compound	symmetry	system	functional	result
wurtzite beryllium monoxide	P63mc	substitutional Cr on the Be site, -1 charge state with 5 unpaired e⁻	HSE06	distance from Cr to O (the nearest O) 1.95 Å; stretching force constant between Cr and O (the nearest O) 11.9 eV/Å²; distance from Cr to O (the 2nd to 4th nearest O) 1.99 Å; stretching force constant between Cr and O (the 2nd to 4th nearest O) 10.8 eV/Å²
IGZO (ZnInGaO4)	R3m	substitutional Cr on the Zn site, ordered configuration, +2 charge state, 2 unpaired spins	r2SCAN	distance from Cr to O (the 3 nearest O) 1.80 Å; stretching force constant between Cr and O (the 3 nearest O) 14.8 eV/Å²; distance from Cr to O (the 4th nearest O) 1.88 Å; stretching force constant between Cr and O (the 4th nearest O) 7.4 eV/Å²; distance from Cr to O (the 5th nearest O) 2.18 Å; stretching force constant between Cr and O (the 5th nearest O) -0.6 eV/Å²